{"compound": "Na2FeC5N6H4O3", "space_group": "Pnnm", "system": "-3% (001) biaxial strain, out-of-plane dimension fixed", "method": "PBEsol", "m_e* [mₑ]": 8.51}
{"compound": "vacancy-ordered double perovskite Rb2SeBr6", "method": "LDA", "m_e* [mₑ]": 0.42}
{"compound": "NiGa3", "space_group": "P4_2/mnm", "method": "r2SCAN", "electronic DOS in a window of about ±0.4 eV centered on the Fermi energy [states/eV per atom]": 0.403}
{"compound": "VCuGa2", "space_group": "P4/mmm", "method": "PBEsol", "E_f [eV/atom]": -0.22}